| Compound | Space group | System | Theory | Remark | Result |
|---|---|---|---|---|---|
| C-type Y$_2$O$_3$ | - | V$_{Y}$–N$_{O}$, charge +2, C1 symmetry, local vibrational mode: the highest of 3 | r²SCAN | its lab check passed, but had no case like this | harmonic ¹⁴N → ¹⁵N isotope shift for the defect N atom -22.6 cm-1 |
| GaN | - | V$_{N}$–Mn$_{Ga}$, charge 0, spin 5/2, about Cs symmetry, nucleus: Ga with 4 N at 1.91 to 1.95 Å, 3.16 Å from the atom with the most spin | PBEsol on HSE06 geometries | the isotropic part lacks core polarization | isotropic hf interaction constant a of ⁶⁹Ga 13.0 MHz; b(⁶⁹Ga) (axial hf term, A∥ = a + 2b) 0.78 MHz |
| gas-phase reaction Mo(MeCp)(CO)(NO) + SiF(OH)(OSiH3)2 → MoH(OSiF(OSiH3)2)(MeCp)(CO)(NO) | - | second reactant: a molecular model of a silanol beside a fluoride; surface modeled: silica | ωB97M-V//ωB97X-D3(BJ) | not checked against measurements; the path may end in a higher isomer of the product | molar reaction enthalpy Δ$_r$H at T = 298 K -133.7 kJ/mol; Gibbs free energy of reaction at 100 °C and 1 bar -48.1 kJ/mol; Gibbs free energy of reaction at 200 °C and 1 bar -24.7 kJ/mol; Gibbs free energy of reaction at 300 °C and 1 bar -1.4 kJ/mol; Gibbs free energy of reaction at 400 °C and 1 bar 21.7 kJ/mol |
| W$_2$C | P$\bar{3}$1m | vacancy-assisted Pd migration, substituting for W, as a complex with a vacant W site | PBEsol on r2SCAN geometries | not checked against measurements; activation energies built on it missed their lab check | E$_m$ along [001] 3.03 eV; upper bound on the 3D migration barrier 3.41 eV; E$_{saddle}$,max (solute hops) − E$_{min}$ (solute–vacancy pair) 1.42 eV |
| reaction CCHCC* → CCHC* + C* on Si-terminated HfSi(210) (axes b < c < a) | - | - | RPBE//rev-vdW-DF2 | not checked against measurements; the surface itself rearranges | ΔE$_r$ (each adsorbed species calculated separately) 0.38 eV |
| gas-phase dissociation MoCpF2 → MoF2 + Cp | - | - | CCSD(T)//ωB97X-D3(BJ) | not checked against measurements; a ground state's spin is unsure | bond dissociation energy at 0 K 3.67 eV |
| Ge(100)-(2×1):I with one I per dimer atom | - | etch step F2(g) → F (on a further I) + F (on a further I), with none of the surface's bonds parted, and I-I formed (the first reaction of F2 near the Ge-Ge dimer bond of (*Ge)2(*GeI)GeI), simulation cell of 1.28 nm² | r2SCAN+rVV10 | not checked against measurements | E(product) − E(separated reactants) -1.86 eV |
| gas-phase reaction Ta(CH$_3$)$_3$Cl$_2$ + HCOOH → Ta(HCOO)(CH$_3$)$_2$Cl$_2$ + CH$_4$ | - | - | ωB97M-V//ωB97X-D3(BJ) | this method missed its lab check on transition metals' reaction enthalpies | molar reaction enthalpy Δ$_r$H at T = 298 K -147.0 kJ/mol; Gibbs free energy of reaction at 100 °C and 1 bar -137.5 kJ/mol; Gibbs free energy of reaction at 200 °C and 1 bar -135.1 kJ/mol; Gibbs free energy of reaction at 300 °C and 1 bar -132.6 kJ/mol; Gibbs free energy of reaction at 400 °C and 1 bar -130.1 kJ/mol |
| alpha-Al$_2$O$_3$ | - | point defect C$_{O}$, μ$_{tot}$(q = +2) = 0 μB, μ$_{tot}$(q = +1) = 1 μB | HISS | it has rearranged away from the named sites; one charge is never the lowest (negative U); this method missed its lab check | transition level ε(2+/1+) measured from the VBM 3.43 eV; transition level ε(2+/1+) measured down from the CBM 6.01 eV |
| a single Ag adatom on Ta(110) under 3% of biaxial compression | - | - | RPBE | the same calculation in r2SCAN+rVV10 missed its lab check on metal adatoms | adsorption energy referenced to the isolated gas-phase atom (negative if bound) -2.641 eV |
| CH$_3$CH$_2$I(ads) → CH$_3$CHI(ads) + H(ads) on Ir(111) at a F precoverage of 11.6 nm⁻² | - | in-plane cell area 1.03 nm² | harmonic transition-state theory on r2SCAN+rVV10//rev-vdW-DF2 | the same calculation in rev-vdW-DF2 missed its lab check on clean surfaces' barriers | log10 of the forward rate coefficient in s⁻¹ at 200 °C 5.4; log10 of the forward rate coefficient in s⁻¹ at 300 °C 6.5; log10 of the forward rate coefficient in s⁻¹ at 400 °C 7.3; base-10 logarithm of the per-site reverse rate constant in s⁻¹ at 300 °C and unit coverages 4.2 |
| gas-phase silylation reaction WOF$_4$ + SiH$_2$Cl$_2$ → WO(SiHCl$_2$)F$_3$ + HF | - | - | r2SCAN-D4//ωB97X-D3(BJ) | not checked against measurements | molar reaction enthalpy Δ$_r$H at T = 298 K 141.8 kJ/mol |
| TiSi2 | Cmcm | W on Si's site, the lowest of the inequivalent sites | r²SCAN | - | partial charge on tungsten from Bader analysis -0.23 e; μ(W) 0 μ_B; relaxation volume 6.9 Å3; nearest W–Si separation 2.56 Å; nearest W–Ti separation 2.64 Å |
| amorphous InGaZnO$_4$ surface model (OH coverage = 6.9 nm⁻²) | - | band of the bend of OH bonded to two Zn (the lower in wavenumber of 2 such; one mode per cell) at the reacting site after the step O-H* + Si(OEt)4 → O-Si(OEt)3* + EtOH, in-plane cell area of 1.2 nm² | r2SCAN+rVV10 | one small patch, and a learned potential made the glass; the product may have lower forms | band composition (share of the assigned motion) 52 % |
| SiO2 on Si0.75Ge0.25(001) strained to Si | - | Si atom (bonded to 3 Si at 2.35 to 2.41 Å and 1 Ge at 2.58 Å; 3.6 Å from the defect's centre; 7.7 Å into the Si0.75Ge0.25 from the interface) at a Ge vacancy (charge 0; 7.7 Å into the Si0.75Ge0.25 from the interface) in a stack | HSE06 | one small model of the interface; the alloy is an ordered stand-in | ground-state IAO charge of Si 0.02 e |
| initially bare Au(111), after adsorbing 13.7 Cl per nm² | - | removal of one surface atom as AuCl3(g), 0.87 nm² cell | r2SCAN+rVV10 | not checked against measurements; a rebuilt layer, which a real surface needn't reach; an upper bound | energy cost of removal at the easiest site found, with any ligands abstracted from the surface 2.14 eV |